| Formula | Space group | System | Theory | Remark | Result |
|---|---|---|---|---|---|
| CrAu5 | Cmmm | -3.6% uniaxial strain along [010] | AM05 | - | N(E) within ~0.2 eV of EF 0.427 states/eV per atom; spin polarization around the Fermi energy 2.97 %; maximum local spin moment 3.561 μ_B |
| In3Ag2Co2Sb3 | P3m1 | at 4 GPa | HSE12s | - | N(E) within ~0.2 eV of EF 0.337 states/eV per atom |
| VCuCd2 | P4/mmm, tetragonal | - | N12 | not the ground state | N(E) within ~0.2 eV of EF 0.681 states/eV per atom; average band velocity magnitude at EF 3.116 10⁵ m/s; spin polarization around the Fermi energy -45.40 %; shear modulus (VRH average) 39.98 GPa; E_VRH 104.9 GPa; stiffness matrix element C11 128.0 GPa |
| V4InC2As | P-6m2, hexagonal | - | r²SCAN | - | N(E) within ~0.2 eV of EF 0.614 states/eV per atom; shear modulus (VRH average) 113.7 GPa; E_VRH 281.9 GPa; stiffness matrix element C11 310.5 GPa; stiffness matrix element C12 84.28 GPa; stiffness matrix element C13 131.7 GPa |
| VAu | P21/m | - | MS2 | doubtful | N(E) within ~0.2 eV of EF 0.770 states/eV per atom; average band velocity magnitude at EF 3.238 10⁵ m/s |
| TiCoGe | P-62m | - | GGA-PBEsol | - | N(E) within ~0.2 eV of EF 0.823 states/eV per atom; spin polarization around the Fermi energy 5.49 %; maximum local spin moment 0.130 μ_B |
| Hf3FeIr2 | P4/mmm, tetragonal | - | GGA-PBEsol | - | N(E) within ~0.2 eV of EF 0.701 states/eV per atom; spin polarization around the Fermi energy 27.50 %; maximum local spin moment 0.980 μ_B |
| Co3Pd2 | P4/mmm | - | optB88-vdW | - | N(E) within ~0.2 eV of EF 1.229 states/eV per atom; spin polarization around the Fermi energy -74.37 %; maximum local spin moment 1.859 μ_B |
| Cd2HgTe3 | I4/mmm, tetragonal | - | HSE | - | N(E) within ~0.2 eV of EF 0.344 states/eV per atom |
| SrCaPd2Al4Si2 | C2 | - | AM05 | - | N(E) within ~0.2 eV of EF 0.299 states/eV per atom |
| Ru3PtGa4 | R-3m, rhombohedral | - | optB86b-vdW | - | N(E) within ~0.2 eV of EF 0.317 states/eV per atom |
| ordered MnS0.5Te0.5 | Pmc21, orthorhombic | - | vdW-DF-C09 | - | N(E) within ~0.2 eV of EF 0.536 states/eV per atom; spin polarization around the Fermi energy -56.34 %; maximum local spin moment 4.511 μ_B |
| SrPdCu4 | P-6m2, hexagonal | biaxial ε∥ = +1.5%, (0001) plane | GGA-PBEsol | doubtful: the k-mesh, or the interpolation on it, may be too coarse | N(E) within ~0.2 eV of EF 0.297 states/eV per atom |
| Hf2Pt6C | Fm-3m, cubic | keeping the Hf2Rh6C lattice | HSE | - | N(E) within ~0.2 eV of EF 0.438 states/eV per atom |
| Ni2CuAl4 | C2/m, monoclinic | - | GGA-PBEsol | - | N(E) within ~0.2 eV of EF 0.341 states/eV per atom; shear modulus (VRH average) 52.65 GPa; E_VRH 137.4 GPa; Poisson's ratio from the Hill-averaged bulk and shear moduli 0.305; longitudinal sound velocity vl (polycrystalline) 6.072 km s⁻¹; vt (polycrystal) 3.217 km s⁻¹ |
| rock-salt zirconium nitride | - | +1.5% shear deformation between [001] and [110] | LDA | - | N(E) within ~0.2 eV of EF 0.314 states/eV per atom; average band velocity magnitude at EF 10.63 10⁵ m/s; E(ε) − E(0) 0.794 meV per atom; shearing stress 1.634 GPa |
| NbCu7 | Fm-3m, cubic | - | r2SCAN+rVV10 | - | N(E) within ~0.2 eV of EF 0.449 states/eV per atom; spin polarization around the Fermi energy 37.54 %; maximum local spin moment 1.016 μ_B |
| C40 niobium disilicide | P6222, hexagonal | biaxial ε∥ = +3%, (10-10) plane | GGA-PBEsol | - | N(E) within ~0.2 eV of EF 0.427 states/eV per atom; E(ε) − E(0) 35.10 meV per atom; mean in-plane normal stress in the tension-positive convention 12.45 GPa |
| CsDyO2 | R-3m, rhombohedral | keeping the RbDyO2 lattice | r²SCAN | doubtful: the average over energy may be far from the value at the Fermi level itself, and can even change the other way | N(E) within ~0.2 eV of EF 1.078 states/eV per atom |
| Nb3Si2 | P4/mbm, tetragonal | - | LAK | - | N(E) within ~0.2 eV of EF 0.612 states/eV per atom |
| V2GaC | P63/mmc | - | HSE12 | - | N(E) within ~0.2 eV of EF 0.374 states/eV per atom |
| HfGe | P63/mmc, hexagonal | - | WC | - | N(E) within ~0.2 eV of EF 0.350 states/eV per atom; average band velocity magnitude at EF 5.039 10⁵ m/s |
| Zr4SnC2Sb | P-6m2, hexagonal | at a pressure of 9 GPa | AM05 | - | N(E) within ~0.2 eV of EF 0.447 states/eV per atom |
| BaRh3Zn2 | P6/mmm | -3.6% biaxial strain in the (0001) plane | r2SCAN+SOC | doubtful: the average over energy may be far from the value at the Fermi level itself, and can even change the other way | N(E) within ~0.2 eV of EF 0.948 states/eV per atom |